First-principles data

zinc-blende Si₀.₅Ge₀.₅ (1 1 0) (space group F-43m, No. 216), H-terminated 15.7 Å slab; optB88-vdW; ionization energy 4.72 eV
orthorhombic CN₄Si₂ (1 0 0) (space group Aea2, No. 41), film thickness 13.8 Å; DFT-PBEsol; ionization energy 6.64 eV
monoclinic AlGa₅P₆ (0 1 0) (space group Cm, No. 8), film thickness 17.5 Å; DFT-PBEsol; ionization energy 5.23 eV
tetragonal GeO₂ (1 0 0), film thickness 13.3 Å; DFT (r2SCAN); ionization energy 8.75 eV